Calculated properties

compound  space group  theory  optical absorption edge at 1 μm⁻¹ (direct transitions only) [eV]  computed absorption onset energy minus bandgap [eV]  optical absorption edge at 10 μm⁻¹ (direct transitions only) [eV]  α_direct at λ = 589 nm [per μm]  ideal solar conversion efficiency of a 0.5 micron thick PV cell without phonon-assisted absorption [%]
MnV2Br6  #12  r2SCAN+U+rVV10 shifted to the HSE06 gap  3.88  0.30  5.50  0.00  0.2